Computed values

Q: What does LDA give for a neutral Hf vacancy in HfTiO4 (space group Pmc21) (24-atom cell)?
A: The net spin magnetic moment per cell is 2 Bohr magnetons and the largest atomic spin magnetic moment is 0.597 Bohr magnetons.

Task: estimate the PBE result for neutral interstitial hydrogen in β-Si3N4 (42-atom cell) (remark: doubtful: the moment doesn't fit the electron count, so bands are partly filled on this k-mesh).
Answer: net spin magnetic moment per cell 0.554 Bohr magnetons and largest atomic spin magnetic moment 0.019 Bohr magnetons

Task: estimate the B3LYP result for Pb substituting for Tl (next to 6 Br) in Tl3ClBr2 (space group P-6m2) (under -2.4% of biaxial strain in the (0001) plane (on the ordered crystal's own axes), 1 in 12) (remark: doubtful: a missing or small moment may come from starting with too little spin, or none).
Answer: net spin magnetic moment per cell 0.000 Bohr magnetons and largest atomic spin magnetic moment 0.000 Bohr magnetons

Task: estimate the PBE result for carbon on the nitrogen site (next to 2 In and 4 Sc) in tetragonal ordered Sc0.5In0.5N (space group P4/mmm, No. 123) (1 in 16) (remark: doubtful).
Answer: net spin magnetic moment per cell 0.115 Bohr magnetons and largest atomic spin magnetic moment 0.035 Bohr magnetons